TaCo [R-3m]
functional: rSCAN
remark: doubtful: it includes the strain energy of another functional's geometry
total-energy difference E − E_Pnma: 395.7 meV atom⁻¹

TiPdSi [P-62m]
functional: TPSS
remark: doubtful: it includes the strain energy of another functional's geometry
total-energy difference E − E_Pnma: 36.11 meV atom⁻¹

TlPbBr3 [I4/mcm]
functional: N12-SX
remark: doubtful: it includes the strain energy of another functional's geometry
total-energy difference E − E_Pnma: 28.57 meV atom⁻¹

TaPtSi [Cmcm]
functional: HSE06 hybrid DFT
remark: doubtful: it includes the strain energy of another functional's geometry
total-energy difference E − E_Pnma: 197.0 meV atom⁻¹

NaCl-type HgO
functional: r²SCAN-L
remark: doubtful: it includes the strain energy of another functional's geometry
total-energy difference E − E_Pnma: 111.9 meV atom⁻¹

CO2 phase III
functional: r²SCAN-L
remark: doubtful: it includes the strain energy of another functional's geometry
total-energy difference E − E_Pnma: -3.37 meV atom⁻¹

ZrAuSn [P-6m2]
functional: SCAN+rVV10
remark: doubtful: it includes the strain energy of another functional's geometry
total-energy difference E − E_Pnma: 23.32 meV atom⁻¹

VS [Fm-3m]
functional: vdW-DF-cx
remark: not the ground state; doubtful: it includes the strain energy of another functional's geometry
total-energy difference E − E_Pnma: 476.4 meV atom⁻¹

OF2 [P4_2/mnm]
functional: vdW-DF-cx
total-energy difference E − E_Pnma: 482.7 meV atom⁻¹

WC-type WN
functional: HSE03
remark: doubtful: it includes the strain energy of another functional's geometry
total-energy difference E − E_Pnma: 132.5 meV atom⁻¹

1T-HfSe2 [P-3m1]
functional: DFT-LDA
total-energy difference E − E_Pnma: -167.2 meV atom⁻¹

TiPtSi [P6_3mc]
functional: rev-vdW-DF2
remark: doubtful: it includes the strain energy of another functional's geometry
total-energy difference E − E_Pnma: 77.33 meV atom⁻¹

ZrMoSi [I4/mmm]
functional: AM05
remark: doubtful: it includes the strain energy of another functional's geometry
total-energy difference E − E_Pnma: 82.52 meV atom⁻¹

MoCoSi [F-43m]
functional: DFT (PBEsol)
total-energy difference E − E_Pnma: 302.8 meV atom⁻¹
Voigt-Reuss-Hill Poisson ratio ν_VRH: 0.323
isotropic aggregate VP: 6.830 km/s
polycrystalline transverse sound velocity: 3.495 km/s
θD from the mean sound velocity: 486.0 K

SnBr2 [P4_2/mnm]
functional: PET-MAD-S 1.6 (machine-learned potential)
remark: doubtful: it includes the strain energy of another functional's geometry
total-energy difference E − E_Pnma: 32.33 meV atom⁻¹

ZrGe [F-43m]
functional: DFT (PBEsol)
total-energy difference E − E_Pnma: 1214 meV atom⁻¹